Calculated properties

[HSE06 hybrid DFT] monoclinic ZrO2, complex formed by a Cl atom occupying an O lattice site and a Sr atom occupying a Zr lattice site, charge -2, spin 1/2, on the O site with 3 Zr at a mean 2.09 Å, about C1 symmetry, nucleus: Cl with 2 Zr at 2.45 to 2.49 Å, 2 O at 2.60 to 2.68 Å and 1 Sr at 2.74 Å, part of the defect, 2.49 Å from the atom with the most spin (remark: the sign means little, as η is near 1): eQV_zz/h for ³⁵Cl = -13.3 MHz, ηQ = 0.98